DFT results

In experiments on RbCl0.25Br0.75 (alloy, Fm-3m), the static permittivity is 5.08 (single crystal, 298 K).
Task: estimate the DFT (PBEsol) result for ordered RbCl₀.₂₅Br₀.₇₅ (space group #221).
Answer: static dielectric constant 5.7

Q: What does GAM give for Hf₃ScTi₄P₄ (space group #107)?
A: The volume is 15.4 Å³/atom.

Task: estimate the optPBE-vdW result for ordered AlTeBr₀.₅I₀.₅ (space group #8).
Answer: formation energy -0.84 eV/atom

Task: estimate the r2SCAN+rVV10 result for LiCd₂GaSe₄ (space group #82) (remark: doubtful: it includes the strain energy of another functional's geometry).
Answer: formation energy -0.87 eV/atom

Task: estimate the rev-vdW-DF2 result for ZrMnCoGe (space group #216) (remark: doubtful: the gap is so narrow that the bands may be crossed or inverted).
Answer: calculated smallest direct gap 0.124 eV

Task: estimate the DFT (PBEsol) result for PdPtGeSi (space group Pmc21).
Answer: bulk modulus 166 GPa

Q: What does r2SCAN+SOC give for IrAu₂ (space group #139)?
A: The density of states within about 0.2 eV of the Fermi level is 0.692 states/eV per atom, the largest spin moment on one atom is 0.545 μB and the largest orbital moment on one atom, in size is 0.132 μB.

Q: What does DFT (LDA) give for Ga₄CO₄ (space group #82)?
A: The volume is 12.6 Å³/atom.

Q: What does hybrid DFT (HSE06) give for ordered Cd₀.₄Zn₀.₆ (space group #164) (at the lattice parameters of Au₂Zn₃)?
A: The density of states within about 0.2 eV of the Fermi level is 0.171 states/eV per atom.

Task: estimate the hybrid DFT (HSE06) result for Ga₄AlP₂BiSb₂ (space group #8).
Answer: formation energy -0.28 eV/atom

Q: What does LDA+SOC give for Fr₂NaTlF₆ (space group #225)?
A: The bulk modulus is 47 GPa.

Task: estimate the DFT (PBEsol) result for La2CdCuSi2 (space group P-6m2).
Answer: bulk modulus 79 GPa